{"compound": "reduced-density amorphous InGaZnO₄ (ρ = 5.24 g cm⁻³)", "system": "Zn atom (bonded to 4 O; 2.86 Å from the defect) at an O vacancy (charge 0; the missing O was bonded to 2 Ga and 1 Zn; nearest metals Ga at 1.7 Å, Ga at 1.8 Å, Zn at 1.9 Å, Zn at 2.9 Å and Zn at 3.6 Å)", "method": "r²SCAN", "remark": "not checked against measurements; a learned potential made the glass; with the core hole its sign may differ", "initial-state ΔBE(Zn 1s) vs. the Zn mean in the defect-free film [eV]": 0.16, "Zn 1s binding energy shift without final-state effects, relative to the same atom in the absence of the defect [eV]": -0.01}